Calculations on MAX-phase Mo2GaC with r2SCAN+SOC yield a density of states within about 0.2 eV of the Fermi level of 0.538 states/eV per atom.

With r2SCAN+D3(BJ), we obtain for 2H-NbSe2 a density of states within about 0.2 eV of the Fermi level of 0.927 states/eV per atom.